r2SCAN+rVV10 run on single Mo adatom on Cl-covered Ru(0001) (θ_Cl = 0.25 ML) (remark: not checked against measurements; the search for paths was incomplete; it has partly or wholly broken a bond of the surface; probably depends on the cell's size; the slab's magnetism may be an artefact; the added element's arrangement is assumed) finished: hopping diffusion barrier in the easiest direction = 1.154 eV
r2SCAN+rVV10 run on Si₀.₅Ge₀.₅(001)(2×1) with chemisorbed H on all spectator sites, gain peak (mostly the symmetric Si-H stretch of SiH3 bonded to Si) in the infrared difference spectrum (after less before, reacting groups only, field normal to the surface, 20 cm-1 line width) of the step Si2H6(g) → SiH3* + SiH3* (at the two atoms of one dimer (bare Si and bare Si)), lateral cell size 2.5 nm² (remark: not checked against measurements; this method's intensities are noisy on Si and Ge, and weak ones by twofold or more; the product may have lower forms) finished: infrared intensity gained (per cell, as that of one line of the same height) = 42 km/mol
HSE06 run on B3 aluminum phosphide, In substitutional on Al (InAl) finished: only stable charge = 0.00 e
rev-vdW-DF2 run on reaction Ir(Me-amd)* → Ir* + Me-amd* on Al/Ir-terminated IrAl(110), Me-amd: N,N'-dimethylacetamidinate (remark: this method missed its lab check) finished: activation barrier from the adsorbed reactant = 0.42 eV
binary-encounter-Bethe (BEB) theory on Hartree-Fock orbitals with an ωB97M-V threshold run on gaseous NF2, name: nitrogen difluoride (remark: not checked against measurements) finished: electron-impact ionization rate coefficient (Maxwellian electrons, kT = 2 eV) = 1.1e-17 m³/s, electron-impact ionization rate coefficient (Maxwellian electrons, kT = 3 eV) = 1.4e-16 m³/s, electron-impact ionization rate coefficient (Maxwellian electrons, kT = 5 eV) = 1.5e-15 m³/s, electron-impact ionization rate coefficient (Maxwellian electrons, kT = 10 eV) = 1.2e-14 m³/s
transition-state theory on RPBE//r2SCAN+rVV10 run on OH-terminated α-cristobalite SiO₂(101), 4.9 single SiOH/nm², reaction O-ZrCl3* + NH3 → O-ZrCl2(NH2)* + HCl (co-reactant's ligand exchange; following O-H* + ZrCl4 → O-ZrCl3* + HCl; the grafted Zr is bonded to one O and one OH of the surface), 1.63 nm² slab cell (remark: r2SCAN+rVV10 missed its lab check on barriers; the products lie above the transition state) finished: log10 of the rate constant of crossing the barrier in s⁻¹ (from the adsorbed state, 400 °C) = 2.2
ωB97M-V/SMD//B3LYP-D4 with no outer waters run on [MoO₂F₂(OH)₂]³⁻ in aqueous solution, distorted Oh, 2S+1 = 2 finished: lowest Wiberg bond order from Mo to F = 0.29, highest Wiberg bond order from Mo to F = 0.37, lowest Wiberg bond order from Mo to oxo = 1.38, highest Wiberg bond order from Mo to oxo = 1.48, lowest Wiberg bond order from Mo to hydroxide = 0.40, highest Wiberg bond order from Mo to hydroxide = 0.53
a mean-field microkinetic model on optB88-vdW//rev-vdW-DF2 (worse than guessing on published processes) run on thermal ALD of WSi2 on Si-terminated tetragonal WSi2(112) from W(CH3)6, then SiCl4, then H2, doses: 10 Pa for 2 s then 100 Pa for 10 s then 100 Pa for 10 s, with 5 s purges (remark: this model missed its lab check; growth from the precursor alone may be false; the model has no sink for the precursor's carbon, so any that stays limits growth; saturation is unsure, as dense layers rebuild the surface; self-limited growth, off the film's composition, with solid C favoured; the precursor alone deposits more if its residues can form a compound; not yet steady) finished: net Si growth per cycle (300 °C) = 0.00 atoms/nm², net W growth per cycle (300 °C) = 0.21 atoms/nm²
r2SCAN-D4//ωB97X-D3(BJ) run on gas-phase dissociative ionization e⁻ + Sn(OH)(dmap) → Sn(dmap) + OH⁺ + 2 e⁻, dmap: 1-dimethylamino-2-propoxo (remark: not checked against measurements) finished: thermochemical threshold energy at 0 K = 17.05 eV
r2SCAN run on amorphous In-Ga-Zn oxide (In:Ga:Zn = 3:1:2), O atom (bonded to 3 In and 1 Ga; 3.97 Å from the defect) at an O vacancy (charge 0; the missing O was bonded to 3 In and 1 Zn; nearest metals Zn at 1.6 Å, In at 1.9 Å, In at 2.5 Å, In at 2.9 Å and In at 3.1 Å) (remark: such values missed their lab check; a learned potential made the glass; it may ionize in a larger cell) finished: quadrupole coupling C_Q of ¹⁷O = 2.46 MHz, field-gradient asymmetry η = 0.82
LDA on r2SCAN+rVV10 geometries run on polar o-phase (Pca21) HfO₂ (111) layer between two grounded Ir (111) contacts, single-domain film of 6 cation layers, sharp interfaces, fcc Ir electrodes strained to the film lattice, P relative to cubic fluorite (remark: not checked against measurements) finished: out-of-plane electric field in the film (negative if it opposes the polarization) = 0.9 MV/cm
scalar-relativistic r2SCAN run on free pair of neutral hydrogen and vanadium atoms, V → H (at rest), vs. E_lab, classical scattering on the repulsive part of V(r), lowest state found (remark: not checked against measurements) finished: nuclear stopping cross section (at 5154 eV) = 154 eV Å², nuclear stopping cross section (at 15461 eV) = 209 eV Å², nuclear stopping cross section (at 51537 eV) = 223 eV Å², nuclear stopping cross section (at 154612 eV) = 182 eV Å²